| crystal | space group | case | functional | remark | result |
|---|---|---|---|---|---|
| the reaction (Cp)* → cyclo[CCHCHCHCH]* + H* on Al/Co-terminated CoAl(110) | - | - | harmonic transition-state theory on optB88-vdW//rev-vdW-DF2 | the same calculation in rev-vdW-DF2 missed its lab check on barriers | log10 of the forward rate coefficient in s⁻¹ at 200 °C 7.0; log10 of the forward rate coefficient in s⁻¹ at 300 °C 8.2; log10 of the forward rate coefficient in s⁻¹ at 400 °C 9.1; 300 °C reverse rate constant per site at unit coverages, log10(k/s⁻¹) 7.8 |
| gaseous [MnI2]2 | - | - | PBE0-D3(BJ) | a ground state's spin is unsure | dipole moment μ 0.00 D; highest occupied molecular orbital (HOMO) energy -7.33 eV; computed energy difference between the LUMO and the HOMO 4.84 eV; E_ZPVE 8.6 kJ/mol; molar entropy under standard conditions of pressure, 298 K 482 J/(mol K); strongest IR band position (harmonic) 278 cm^-1 |
| beta-Ga2O3 | - | Ga-site Na (Na_Ga), octahedral Ga site, -2 charge state, free-carrier scattering neglected, defect concentration 1×10²⁰ cm⁻³ | HSE06 (partly with r2SCAN force constants) + T-matrix and Boltzmann transport | the same calculation in r2SCAN missed its lab check on dopants that give free carriers; the defect's scattering is probably a little low; the longest shear waves are probably too slow | mean phonon scattering rate at 1 THz due solely to defect-induced IFC changes 0.26 ns⁻¹ |
| reaction Mo((CH3)3CNH2)((CH3)3CN)(NH2)* → Mo((CH3)3CN)(NH2)* + (CH3)3CNH2* on Mo/N-terminated β-Mo2N(001) | - | - | harmonic transition-state theory on optB88-vdW//rev-vdW-DF2 | the same calculation in rev-vdW-DF2 missed its lab check on barriers; the saddle is mainly another motion than the bond's breaking | log10 of the forward rate coefficient in s⁻¹ at 200 °C 9.2; log10 of the forward rate coefficient in s⁻¹ at 300 °C 10.1; log10 of the forward rate coefficient in s⁻¹ at 400 °C 10.7 |
| amorphous multicomponent oxide with In, Ga and Zn cations in a mole ratio of 2:2:1 | - | O atom (bonded to 1 In, 2 Ga and 1 Zn at 1.86 to 2.24 Å), non-defective cell, melt-quench realization 1 | HSE06 on r2SCAN geometries | such values missed their lab check; a learned potential made the glass | nuclear quadrupole coupling constant C_Q of ¹⁷O 3.44 MHz |
| diamond cubic Si | Fd-3m | interstitial As, in its lowest form at each charge | DD-r2SCAN | - | Ω_rel at q = 0 19.8 Å^3; minimum dE_f/dε over defect orientations for biaxial tensile strain in the (001) plane, charge state 0 -158 meV/%; maximum dE_f/dε over defect orientations for biaxial tensile strain in the (001) plane, charge state 0 -153 meV/%; strain derivative of the defect formation energy for uniaxial stress along [110] (tensile strain positive), charge state 0, minimum over defect orientations -164 meV/%; dE_f/dε for uniaxial stress ∥ [110] (ε > 0 in tension, q = 0, max. over orientations) 17 meV/% |
| cubic AlNi | Pm-3m, no. 221 | freestanding (100) thin film (t = 0.72 nm), 5 atomic layers, symmetric Al termination | r2SCAN meta-GGA | - | relaxed interlayer spacing d_1,2 (layers numbered from the top) 1.328 Å; relaxed interlayer spacing d_2,3 (layers numbered from the top) 1.495 Å; relaxed interlayer spacing d_3,4 (layers numbered from the top) 1.495 Å |
| the gas-phase reaction Al(iPr-amd)Cl2 → AlHCl2 + CH3CH(CH3)NC(CH3)NC(CH3)CH3 | - | iPr-amd: N,N'-diisopropylacetamidinate | transition-state theory on ωB97M-V//PBE0-D3(BJ) with Lindemann falloff | this method missed its lab check on main-group rates; the saddle lies below the separated products; a bond opens before this saddle, over an unknown barrier | log k upper limit (base 10, k in s⁻¹) at 300 °C and 100 Pa N2 -8.1 |
| an O vacancy with added Cl near the interface of amorphous Al2O3 on amorphous InGaZnO4 | - | 0.7 Å into the amorphous InGaZnO4 from interface 2 | HSE06 hybrid DFT | one site in one model | net magnetic moment (spin only) in charge state +1 0.00 Bohr magnetons; shortest bond distance from the Cl atom, to a neighbouring Al, charge state +1 2.192 Å; IAO charge of the Cl atom, charge state +1 -0.17 e |
| water-solvated [WO2(C6H4NO2)(OH)(H2O)] complex | - | distorted octahedral, singlet, ligand bound by 1 carboxyl O and 1 ring N; ligand, in any protonation state: picolinate | ωB97M-V/SMD//B3LYP-D4 with no outer waters | - | W–O(carboxy) WBI 0.51; W–N(ring) WBI 0.29; smallest W–O(oxo) WBI 1.64; highest WBI among the W–oxo bonds 1.71; WBI of the W–O(hydroxide) bond 0.83; tungsten–water Wiberg bond order (WBO) 0.20 |
| argutite (GeO2) | - | Ge-site Hf (Hf_Ge) | r2SCAN meta-GGA | - | net atomic charge of Hf from Bader analysis, defect charge state 0 2.75 e |
| O3 adsorbed on α-quartz SiO2(0001) with 9.7 geminal silanols per nm² | - | coverage 0.70 per nm², intact | r2SCAN+rVV10 | this method missed its lab check | E_slab+ads − E_slab − E_ads,free -0.27 eV |
| aqueous cleavage of the Zn-O bond of Zn(OH)(H2O)2-OIn(OH)2(H2O) (a cluster model of an oxide of In, Ga, Zn or Sn, such as IGZO or ITO) by oxalic acid | - | 3 added explicit waters, c(etchant) = 1 mol/L, via initial addition of the new group to the metal | ωB97M-V/SMD//B3LYP-D4 | this method missed its lab check; includes the metal's uptake of water; the metal may hold too few waters; forms with a further bridge, which can be much lower, were left out | ΔG(separated reactants → reactant complex) at 25 °C -55.3 kJ/mol; free energy of the Zn–O bond-forming transition state TS1 relative to the isolated reactants at 25 °C -50.9 kJ/mol; G_rel of the 1st intermediate (intact bond, new metal-bound group other than H2O, T = 25 °C, referenced to separated reactants) -75.9 kJ/mol; ΔG(separated reactants → Int2) at 25 °C, with the bond still intact and a new ligand other than water on the metal -101.6 kJ/mol; product-complex free energy at 25 °C, referenced to the free reactants -69.6 kJ/mol |
| reaction Ir(CH2CHCHCH2)Cp(g) + 5/4 NH3(g) → Ir(s) + 3/4 CpH(g) + CH2CHCHCH2(g) + 5/4 HCN(g) + 3/2 H2(g) | - | - | ωB97M(2) with measured sublimation enthalpies | the same calculation in ωB97M-V missed its lab check | ΔH(298 K) of reaction 2.58 eV |
| tetragonal (P42/nmc) Hf0.25Zr0.75O2 | - | stress-free, one quasi-random Zr24Hf8O64 cell | DFT-LDA | not checked against measurements | mean high-frequency relative permittivity 5.50 |
| adsorbed SiCl2SiCl3 on Si-terminated C54-TiSi2(111) | - | - | r2SCAN+rVV10//rev-vdW-DF2 | the same calculation in rev-vdW-DF2 missed its lab check | formation energy (gas-phase references: HCl, SiH4, H2) -5.20 eV |
| water-solvated [In(C2O4)(OH)(H2O)3] complex | - | octahedral, singlet, ligand bound by 2 carboxyl O; ligand, in any protonation state: oxalate | B3LYP-D4/C-PCM with no outer waters | - | shortest indium–carboxyl oxygen bond length 2.166 Å; d_max(In–O_carboxyl) 2.181 Å; In–O(hydroxide) bond distance 2.046 Å; minimum In–O(H2O) bond distance 2.271 Å; largest In–Ow bond distance 2.288 Å |
| gas-phase reaction YCl2(NH2) → YCl2 + NH2 | - | - | ωB97M(2)//PBE0-D3(BJ) | not checked against measurements | BDE at 298 K 418.8 kJ/mol |
| a free-standing (001) film of 5 cation layers cut from polar orthorhombic (Pca21) HfO2 | - | polar axis c, bare, faces named by its polarization as cut | r2SCAN on r2SCAN+rVV10 geometries | not checked against measurements | relative energy of the parent bulk polymorph, referenced to bulk monoclinic P21/c 61.7 meV per cation |
| gaseous IrCp(CO) | - | name: carbonyl(cyclopentadienyl)iridium | ωB97M-V//ωB97X-D3(BJ) | a ground state's spin is unsure | C 2p component of the MO emptied upon vertical ionization 34 %; Ir 5d component of the MO emptied upon vertical ionization 32 %; Ir 6s component of the MO emptied upon vertical ionization 26 %; hole-orbital weight outside the occupied free-atom shells (vertical ionization) 4 %; root-mean-square radius of the orbital emptied on vertical ionisation 1.9 Å |
| C_1 on monolayer MoS2 | - | - | r2SCAN+rVV10 | the adatom is metastable, as it's lower once it enters or rearranges the surface | nearest-neighbor S distance at the lowest-energy site 1.79 Å; adsorption height at the most stable site, measured from the clean surface's topmost atom -0.07 Å; q_Bader at the most stable adsorption site -0.57 e; abs(μ_spin) on the adatom (Hirshfeld, lowest site) 0.02 Bohr magnetons |
| initially clean β-Si3N4(10-10) with 3.0 N/nm² replaced by Cl (3 Cl per N) | - | 1.32 nm^2 surface supercell | r2SCAN+rVV10 | a rebuilt layer, which a real surface needn't reach; this coverage is unstable against its neighbours, or a lower structure was missed | ⟨q_Bader⟩ before modification, lifted surface Si bonded to 1 added Cl 3.16 e; mean q_Bader(Si) after modification, lifted surface Si bonded to 1 added Cl atoms 3.14 e; mean bond length before surface treatment for the retained back bonds to nitrogen of a lifted surface silicon atom binding 1 added Cl 1.672 Å; Si–N bond length following modification, averaged over the intact back bonds of raised surface Si bonded to 1 added Cl 1.751 Å |
| a-SiOₓ (x = 1.75, Si40O70 model) | - | reaction Si-O + H2O → Si-OH + H-O of one molecule with one Si-O bond, product structure from scission of a representative 1.62 Å bond in a 125° Si–O–Si bridge, target Si originally bound to 4 O, departing O to 2 Si | r2SCAN+rVV10 | the glass is a bond-switching model | net Bader charge of the silicon atom under attack 3.25 e; Bader charge of the leaving oxygen -1.48 e; net Bader charge on the reacting molecule's O -1.49 e; Bader charge q(H) of the transferred atom 0.68 e |
| gas-phase reaction PtBr3 → PtBr2 + Br | - | - | a collision-limit estimate on ωB97M(2)//PBE0-D3(BJ) | not checked against measurements; spin-orbit coupling is treated only roughly | log10 of the upper limit to the high-pressure-limit rate constant (s⁻¹) at 200 °C -2.2; log10 of the upper limit to the high-pressure-limit rate constant (s⁻¹) at 300 °C 0.7; log10 of the upper limit to the high-pressure-limit rate constant (s⁻¹) at 400 °C 2.9 |
| Cu_W substitutional defect at the coincidence-site interface of tetragonal-phase WSi2(110) and Ti-terminated TiN(111) | - | substituting on the most compressed W site, one solute atom per 0.71 nm², matched at 4:9 surface cells, rotated by 0.2°, TiN strained by 1.2% and 0.4% | r2SCAN meta-GGA | not checked against measurements; an idealized interface, with no sites tried inside the TiN | ΔE_seg from a substitutional site in bulk WSi2 (negative = attractive) -0.11 eV |
| In2S3 monolayer (α-In2Se3 prototype) | - | under +2% biaxial strain, homogeneous polarization switching with fixed lattice constants | DFT-LDA | not checked against measurements | switching barrier 44.23 meV per 5-atom cell |
| surface step Rh(CH3)(CO)2* + H* → Rh(CO)2* + CH4* on the Al/Rh-terminated (110) face of RhAl | - | - | harmonic transition-state theory on rev-vdW-DF2 | this method missed its lab check on barriers | common logarithm of the rate constant of the forward reaction in s⁻¹ per site, at 200 °C and unit coverages 4.5; common logarithm of the rate constant of the forward reaction in s⁻¹ per site, at 300 °C and unit coverages 6.0; common logarithm of the rate constant of the forward reaction in s⁻¹ per site, at 400 °C and unit coverages 7.1; 300 °C reverse rate constant per site at unit coverages, log10(k/s⁻¹) -0.4 |
| the reaction Ti(C2H4)Cl3* → TiCl3* + C2H4* on Al-terminated γ-TiAl(110) | - | - | harmonic transition-state theory on optB88-vdW//rev-vdW-DF2 | the same calculation in rev-vdW-DF2 missed its lab check on barriers | log10 of the forward rate coefficient in s⁻¹ at 200 °C 7.1; log10 of the forward rate coefficient in s⁻¹ at 300 °C 8.2; log10 of the forward rate coefficient in s⁻¹ at 400 °C 8.9; 300 °C reverse rate constant per site at unit coverages, log10(k/s⁻¹) 12.9 |
| formation of [ZrCl3(H2O)4]⁺ from [ZrCl2(H2O)6]²⁺ and Cl⁻ in aqueous solution with release of 2 H2O | - | - | ωB97M-V/SMD//B3LYP-D4 with 12 explicit outer waters plus a DLPNO-CCSD(T) correction found without them | the same calculation in ωB97M-V/SMD missed its lab check; the method's mean absolute error on like measurements is 2.3 log units | log10 of the stability constant at 25 °C 1.0 |
| RuSi growth by thermal ALD on CsCl-type RuSi(110) with Ru/Si termination (RuCl4 pulsed first, SiH4 second, H2 third) | - | doses: 10 Pa for 2 s then 100 Pa for 10 s then 100 Pa for 10 s, with 5 s purges | a mean-field microkinetic model on optB88-vdW//rev-vdW-DF2 (worse than guessing on published processes) | this model missed its lab check; growth from the precursor alone may be false; some by-products' volatility is assumed; unlimited, CVD-like growth from an endless supply of gas, off the film's composition; the amount may depend on the film's assumed reach | net growth per cycle (GPC) of Ru at 400 °C 38 atoms/nm²; net growth per cycle (GPC) of Si at 400 °C 58 atoms/nm² |
| amorphous In-Ga-Zn oxide (In:Ga:Zn = 5:1:6) | - | O atom (bonded to 4 In; 3.10 Å from the defect) at an O vacancy (charge +2; the missing O was bonded to 2 In and 1 Zn; nearest metals Zn at 2.1 Å, In at 2.4 Å, In at 2.4 Å, Zn at 3.0 Å and In at 3.3 Å) | r2SCAN meta-GGA | such values missed their lab check; a learned potential made the glass; includes a lasting rearrangement of the glass | nuclear quadrupole coupling constant C_Q of ¹⁷O -2.18 MHz; asymmetry parameter η of the electric field gradient tensor 0.83 |
| W/WO2/W sandwich with bcc (110) leads and ~7 Å of melt-quenched WO2 | - | small samples, N = 3, lowest-energy one taken, film stack named from the bottom layer upward, close-packed directions parallel | PBEsol + Landauer transport | the same calculation in r2SCAN missed its lab check on sharp joins of pure metals; a learned potential made the glass; the film has reacted with the leads | RA product 7.71 fΩ m²; average probability of electron reflection 87.3 %; conductance per area from the Landauer formula 0.1131 ×10¹⁵ S/m² |